First-principles data

When NiMnSe₂ in C2, #5 is calculated with r²SCAN, the density is 5.10 g/cm³ and the cohesive energy is 3.81 eV/atom.
When Sr₄Fe₃ZrO₁₂ in R3̄, #148 is calculated with r2SCAN+U, the density is 5.51 g/cm³, the energy above competing phases is 25 meV/atom and the states at Fermi level is 0.11 per eV per atom.
We ran GGA-PBE on lutetia in R3̄c, #167 (spin polarization neglected) and found that its density is 9.48 g/cm³ and its cohesive energy is 7.02 eV/atom. When Lu2O3 (Ia-3) is measured, the density is 9.4 g/cm³ (powder).
We ran GGA-PBE on MnFe₂Co in Fm3̄m, #225 and found that its density is 8.22 g/cm³, its energy above competing phases is 128 meV/atom, its cohesive energy is 4.61 eV/atom and its states at Fermi level is 1.00 per eV per atom.
We ran r²SCAN on UPdAs in P6₃/mmc, #194 and found that its density is 10.97 g/cm³, its energy above competing phases is 14 meV/atom and its states at Fermi level is 0.12 per eV per atom.
When LiGeBO₄ in I2₁2₁2₁, #24 is calculated with r²SCAN, the density is 4.14 g/cm³, the energy above competing phases is 119 meV/atom and the cohesive energy is 5.43 eV/atom.
We ran r²SCAN on Sm₅CuBi₃ in Pnma, #62 and found that its density is 8.97 g/cm³, its energy above competing phases is 48 meV/atom and its states at Fermi level is 0.67 per eV per atom.
We ran r²SCAN on LaCrS3 in Cmcm and found that its density is 4.74 g/cm³ and its cohesive energy is 5.02 eV/atom. In the lab, LaCrS3 (triclinic) shows a density of 4.24 g/cm³ (single crystal, X-ray density).
When Zr₅Pt₃ in P6₃/mcm, #193 is calculated with r²SCAN, the density is 10.87 g/cm³, the energy above competing phases is 18 meV/atom, the cohesive energy is 6.58 eV/atom and the states at Fermi level is 0.98 per eV per atom.
We ran r2SCAN+U on chromium orthovanadate in P4₃, #78 and found that its density is 4.62 g/cm³ and its energy above competing phases is 43 meV/atom.
When cesium nickel tribromide in P6₃/mmc, #194 is calculated with r2SCAN+rVV10, the density is 4.82 g/cm³, the energy above competing phases is -44 meV/atom and the cohesive energy is 3.31 eV/atom.
We ran r²SCAN on NaTiSi2O6 in C2/c and found that its density is 3.38 g/cm³, its energy above competing phases is -15 meV/atom and its cohesive energy is 6.17 eV/atom.
When NaPd2AlO6 in R3 is calculated with r2SCAN+rVV10, the density is 5.79 g/cm³, the energy above competing phases is 90 meV/atom and the cohesive energy is 4.47 eV/atom.
When Ba₂PtSi₃ in P6/mmm, #191 is calculated with GGA-PBE, the density is 5.97 g/cm³, the cohesive energy is 4.51 eV/atom and the states at Fermi level is 0.45 per eV per atom.
When Cs₂NaLaAs₂ in P4₂/nmc, #137 is calculated with r²SCAN, the density is 4.32 g/cm³, the energy above competing phases is -20 meV/atom and the cohesive energy is 2.96 eV/atom.
When rubidium chlorate in R3m, #160 is calculated with r2SCAN+rVV10, the density is 3.39 g/cm³, the energy above competing phases is 72 meV/atom and the cohesive energy is 3.02 eV/atom. Experimentally, it has a density of 3.19 g/cm³ (298 K).
When Cs₂RhCl₆ in Fm3̄m, #225 is calculated with r2SCAN+rVV10, the density is 3.75 g/cm³, the energy above competing phases is -16 meV/atom and the cohesive energy is 3.26 eV/atom.
We ran r2SCAN+rVV10 on Nd2CuO4-type La₂PdO₄ and found that its density is 7.24 g/cm³ and its cohesive energy is 6.34 eV/atom. In the lab, La2PdO4 (I4/mmm) shows a density of 7.177 g/cm³ (powder, X-ray).
When Sc₃PS₂Br₂ in Immm, #71 is calculated with r2SCAN+rVV10, the density is 3.46 g/cm³, the energy above competing phases is 25 meV/atom and the cohesive energy is 5.15 eV/atom.
We ran r²SCAN on Mn₄BiSb₃ in Pmm2, #25 and found that its density is 7.39 g/cm³, its energy above competing phases is 3 meV/atom, its cohesive energy is 3.04 eV/atom and its states at Fermi level is 0.41 per eV per atom.
When niobium oxide dibromide in C2, #5 is calculated with r2SCAN+rVV10, the density is 4.89 g/cm³, the energy above competing phases is -40 meV/atom and the cohesive energy is 4.92 eV/atom.
We ran r2SCAN+U on LiYMo₃O₈ in P3m1, #156 and found that its density is 5.31 g/cm³ and its energy above competing phases is 83 meV/atom. Experimentally, it has a density of 5.72 g/cm³ (powder).
When Sr₂BeCrN₄ in I4̄, #82 is calculated with r²SCAN, the density is 4.64 g/cm³ and the cohesive energy is 4.65 eV/atom.
We ran r²SCAN on Nb3AuH3 in Pm-3n and found that its density is 10.01 g/cm³, its energy above competing phases is 27 meV/atom, its cohesive energy is 4.47 eV/atom and its states at Fermi level is 0.48 per eV per atom.